First-principles data

* [Cu(C3H5NO2S)(H2O)3] in aqueous solution, square pyramidal, doublet, ligand bound by 1 amine N and 1 thiol S; ligand, in any protonation state: L-cysteinate: ωB97M-V/SMD//B3LYP-D4 with no outer waters HOMO energy -8.188 eV, LUMO energy (may be a diffuse state) -0.627 eV, continuum solvation energy -224.6 kJ/mol, dipole moment 21.43 D
* aqueous [Cu(C3H2O4)(OH)(H2O)2]⁻ ion, square pyramidal, doublet, ligand bound by 2 carboxyl O; ligand, in any protonation state: malonate: ωB97M-V/SMD//B3LYP-D4 with no outer waters HOMO energy -9.488 eV, LUMO energy (may be a diffuse state) 0.135 eV, continuum solvation energy -334.0 kJ/mol, dipole moment (about the center of mass) 8.73 D
* aqueous [IrCl4(H2O)2]⁻, octahedral, singlet: ωB97M-V/SMD//B3LYP-D4 with no outer waters HOMO energy -8.541 eV, LUMO energy (may be a diffuse state) 0.638 eV, continuum solvation energy -268.0 kJ/mol, dipole moment (about the center of mass) 10.13 D
* dication [Hf(NH3)(OH)2(H2O)5]²⁺ in water, dodecahedral, singlet: ωB97M-V/SMD//B3LYP-D4 with no outer waters HOMO energy -10.912 eV, LUMO energy (may be a diffuse state) 0.379 eV, continuum solvation energy -962.2 kJ/mol, dipole moment (about the center of mass) 14.27 D
* aqueous [Fe(CN)5(H2O)]³⁻, octahedral, singlet, ligand bound by 5 C; ligand, in any protonation state: cyanide: ωB97M-V/SMD//B3LYP-D4 with no outer waters (remark: a species may have a lower form) HOMO energy -8.011 eV, LUMO energy (may be a diffuse state) 1.087 eV, continuum solvation energy -1540.5 kJ/mol, dipole moment (about the center of mass) 10.98 D
* [Fe(CN)3(H2O)3] in aqueous solution, octahedral, doublet, ligand bound by 3 C; ligand, in any protonation state: cyanide: ωB97M-V/SMD//B3LYP-D4 with no outer waters HOMO energy -10.731 eV, LUMO energy (may be a diffuse state) -1.002 eV, continuum solvation energy -202.7 kJ/mol, dipole moment 19.50 D
* [Ga(C6H4O2)(H2O)4]+ in water, octahedral, singlet, ligand bound by 2 phenolic O; ligand, in any protonation state: catecholate: ωB97M-V/SMD//B3LYP-D4 with no outer waters HOMO energy -7.664 eV, LUMO energy (may be a diffuse state) 0.340 eV, continuum solvation energy -425.0 kJ/mol, dipole moment (about the center of mass) 18.94 D
* aqueous [MoO3(C9H6NO)(H2O)]⁻ ion, distorted octahedral, singlet, ligand bound by 1 phenolic O and 1 ring N; ligand, in any protonation state: 8-hydroxyquinolinate: ωB97M-V/SMD//B3LYP-D4 with no outer waters HOMO energy -7.917 eV, LUMO energy (may be a diffuse state) 0.017 eV, continuum solvation energy -344.4 kJ/mol, dipole moment (about the center of mass) 20.11 D
* aqueous [Cu(OH)4]⁻ ion, square planar, singlet: ωB97M-V/SMD//B3LYP-D4 with no outer waters HOMO energy -10.321 eV, LUMO energy (may be a diffuse state) -1.123 eV, continuum solvation energy -277.8 kJ/mol, dipole moment (about the center of mass) 0.07 D
* aqueous [Co(NH3)5(OH)]²⁺, octahedral, singlet: ωB97M-V/SMD//B3LYP-D4 with no outer waters HOMO energy -9.996 eV, LUMO energy (may be a diffuse state) 0.662 eV, continuum solvation energy -903.9 kJ/mol, dipole moment (about the center of mass) 9.25 D
* aqueous [Zn(NH3)6]²⁺, octahedral, singlet: ωB97M-V/SMD//B3LYP-D4 with no outer waters HOMO energy -9.992 eV, LUMO energy (may be a diffuse state) 0.691 eV, continuum solvation energy -770.7 kJ/mol, dipole moment (about the center of mass) 0.03 D
* aqueous [Al(C2H4NO2)2(H2O)2]⁺, octahedral, singlet, ligand bound by 2 amine N and 2 carboxyl O; ligand, in any protonation state: glycinate: ωB97M-V/SMD//B3LYP-D4 with no outer waters HOMO energy -10.484 eV, LUMO energy (may be a diffuse state) 0.494 eV, continuum solvation energy -430.4 kJ/mol, dipole moment (about the center of mass) 3.62 D
* aqueous [Pb(NH2OH)(OH)(H2O)4]⁺, distorted pentagonal pyramidal, singlet, ligand bound by 1 amine N, protonated at O on N; ligand, in any protonation state: hydroxylamine: ωB97M-V/SMD//B3LYP-D4 with no outer waters HOMO energy -9.797 eV, LUMO energy (may be a diffuse state) 0.598 eV, continuum solvation energy -338.5 kJ/mol, dipole moment (about the center of mass) 10.34 D
* dication [Au(CH3N5)(OH)(H2O)2]²⁺ in water, square planar, singlet, ligand bound by 1 ring N, protonated at ring N; ligand, in any protonation state: 5-aminotetrazolate: ωB97M-V/SMD//B3LYP-D4 with no outer waters HOMO energy -10.268 eV, LUMO energy (may be a diffuse state) -1.924 eV, continuum solvation energy -907.0 kJ/mol, dipole moment (about the center of mass) 4.70 D
* PdCl4²⁻ (aq), square planar, singlet: ωB97M-V/SMD//B3LYP-D4 with no outer waters HOMO energy -8.843 eV, LUMO energy (may be a diffuse state) -0.267 eV, continuum solvation energy -713.4 kJ/mol, dipole moment (about the center of mass) 0.00 D
* aqueous [RuF3(H2O)3]⁻ ion, octahedral, singlet: ωB97M-V/SMD//B3LYP-D4 with no outer waters HOMO energy -7.011 eV, LUMO energy (may be a diffuse state) 0.745 eV, continuum solvation energy -390.9 kJ/mol, dipole moment (about the center of mass) 12.20 D
* [Pb(NO3)(H2O)4]+ in water, roughly square pyramidal, singlet, ligand bound by 1 O; ligand, in any protonation state: nitrate: ωB97M-V/SMD//B3LYP-D4 with no outer waters HOMO energy -10.443 eV, LUMO energy (may be a diffuse state) 0.472 eV, continuum solvation energy -396.6 kJ/mol, dipole moment (about the center of mass) 12.21 D
* dication [Co(CH2N5)(H2O)5]²⁺ in water, octahedral, quintet, ligand bound by 1 ring N; ligand, in any protonation state: 5-aminotetrazolate: ωB97M-V/SMD//B3LYP-D4 with no outer waters (remark: a ligand is largely a radical, so the oxidation state is only formal) HOMO energy -9.829 eV, LUMO energy (may be a diffuse state) -2.794 eV, continuum solvation energy -954.1 kJ/mol, dipole moment (about the center of mass) 20.70 D
* aqueous [NiF(OH)(H2O)4], octahedral, triplet: ωB97M-V/SMD//B3LYP-D4 with no outer waters HOMO energy -9.322 eV, LUMO energy (may be a diffuse state) 0.605 eV, continuum solvation energy -181.0 kJ/mol, dipole moment 6.67 D
* aqueous [TaF(OH)5]⁻, octahedral, singlet: ωB97M-V/SMD//B3LYP-D4 with no outer waters HOMO energy -10.463 eV, LUMO energy (may be a diffuse state) 0.852 eV, continuum solvation energy -308.0 kJ/mol, dipole moment (about the center of mass) 6.60 D
* tetracation [Zr(H2O)8]⁴⁺ in an aqueous medium, square antiprismatic, singlet: ωB97M-V/SMD//B3LYP-D4 with no outer waters HOMO energy -13.255 eV, LUMO energy (may be a diffuse state) -0.400 eV, continuum solvation energy -3209.0 kJ/mol, dipole moment (about the center of mass) 5.75 D
* [Cu(C6H4O2)(H2O)2] in aqueous solution, distorted tetrahedral, doublet, ligand bound by 2 phenolic O; ligand, in any protonation state: catecholate: ωB97M-V/SMD//B3LYP-D4 with no outer waters (remark: a ligand is largely a radical, so the oxidation state is only formal) HOMO energy -7.474 eV, LUMO energy (may be a diffuse state) -1.273 eV, continuum solvation energy -96.2 kJ/mol, dipole moment 5.35 D
* aqueous [Mn(OH)4(H2O)2]⁻ ion, octahedral, quintet: ωB97M-V/SMD//B3LYP-D4 with no outer waters (remark: a structure keeps a stray imaginary mode) HOMO energy -9.580 eV, LUMO energy (may be a diffuse state) 0.712 eV, continuum solvation energy -362.9 kJ/mol, dipole moment (about the center of mass) 0.19 D
* [Zn(NO3)2(H2O)4] in aqueous solution, octahedral, singlet, ligand bound by 2 O; ligand, in any protonation state: nitrate: ωB97M-V/SMD//B3LYP-D4 with no outer waters HOMO energy -10.386 eV, LUMO energy (may be a diffuse state) 0.510 eV, continuum solvation energy -190.9 kJ/mol, dipole moment 15.98 D
* [CdCl2(H2O)4] in aqueous solution, octahedral, singlet: ωB97M-V/SMD//B3LYP-D4 with no outer waters HOMO energy -9.967 eV, LUMO energy (may be a diffuse state) 0.444 eV, continuum solvation energy -133.3 kJ/mol, dipole moment 5.35 D
* [Fe(C2H3N3)(H2O)5]3+ cation in aqueous media, octahedral, sextet, ligand bound by 1 ring N, protonated at ring N; ligand, in any protonation state: 1,2,3-triazole: ωB97M-V/SMD//B3LYP-D4 with no outer waters HOMO energy -10.754 eV, LUMO energy (may be a diffuse state) -2.734 eV, continuum solvation energy -1770.3 kJ/mol, dipole moment (about the center of mass) 7.65 D
* aqueous [VCl(OH)3(H2O)]⁻ ion, trigonal bipyramidal, triplet: ωB97M-V/SMD//B3LYP-D4 with no outer waters HOMO energy -8.358 eV, LUMO energy (may be a diffuse state) 0.715 eV, continuum solvation energy -295.4 kJ/mol, dipole moment (about the center of mass) 5.13 D
* [Ti(C3H6NO2)(OH)3(H2O)] in aqueous solution, distorted octahedral, singlet, ligand bound by 1 amine N and 1 carboxyl O; ligand, in any protonation state: L-alaninate: ωB97M-V/SMD//B3LYP-D4 with no outer waters HOMO energy -10.221 eV, LUMO energy (may be a diffuse state) 0.598 eV, continuum solvation energy -162.9 kJ/mol, dipole moment 12.58 D
* [Zn(C3H6NO3)(H2O)4]+ in water, octahedral, singlet, ligand bound by 1 amine N and 1 carboxyl O, protonated at alcohol O; ligand, in any protonation state: L-serinate: ωB97M-V/SMD//B3LYP-D4 with no outer waters HOMO energy -9.924 eV, LUMO energy (may be a diffuse state) 0.430 eV, continuum solvation energy -419.1 kJ/mol, dipole moment (about the center of mass) 18.08 D
* PtCl4²⁻ (aq), square planar, singlet: ωB97M-V/SMD//B3LYP-D4 with no outer waters HOMO energy -8.324 eV, LUMO energy (may be a diffuse state) 0.495 eV, continuum solvation energy -717.4 kJ/mol, dipole moment (about the center of mass) 0.00 D
* [Co(O2)(H2O)5]+ in water, octahedral, quintet, ligand bound by 1 O; ligand, in any protonation state: peroxide: ωB97M-V/SMD//B3LYP-D4 with no outer waters (remark: a ligand is largely a radical, so the oxidation state is only formal) HOMO energy -8.764 eV, LUMO energy (may be a diffuse state) 0.017 eV, continuum solvation energy -397.5 kJ/mol, dipole moment (about the center of mass) 15.37 D
* aqueous [Si(C7H4O3)(OH)3]⁻ ion, trigonal bipyramidal, singlet, ligand bound by 1 carboxyl O and 1 phenolic O; ligand, in any protonation state: salicylate: ωB97M-V/SMD//B3LYP-D4 with no outer waters HOMO energy -8.688 eV, LUMO energy (may be a diffuse state) 0.786 eV, continuum solvation energy -261.2 kJ/mol, dipole moment (about the center of mass) 10.98 D